{"compound": "tetragonal Al5 Cu3 Pt2", "space_group": "P4/mmm, #123", "method": "DFT (PBE)", "V/N [Å3/atom]": 14.0}
{"compound": "In1 Sb1 Te3", "system": "atomically thin sheet, strained -2% along both in-plane axes", "method": "SevenNet-l3i5 (machine-learned potential)", "E(ε) − E(0) [meV atom⁻¹]": 4.556, "mean normal membrane stress (tension positive) [N/m]": -1.163}